First-principles data

r²SCAN predicts that Ca2 Ga2 Pt1 (C2/m) has an EFG tensor eigenvalue Vzz for Pt of 17.3 ×10²¹ V/m² and a Pt-site field-gradient asymmetry parameter of 0.12.
r²SCAN gives Al6 Au1 La1 (P4/mmm) an EFG tensor eigenvalue Vzz for Au of 11.6 ×10²¹ V/m² and an Au-site field-gradient asymmetry parameter of 0.00.
r²SCAN with spin–orbit coupling gives Cl4 Cr1 Na1 (C2/c) a magnetocrystalline anisotropy (MCA) of 0.011 meV per magnetic atom.
r²SCAN predicts that melt-quenched amorphous ZrTaSi (atomic ratio Zr:Ta:Si = 70:14:16) (remark: a learned potential made the glass) has a Young's modulus of elasticity of 89.237 GPa.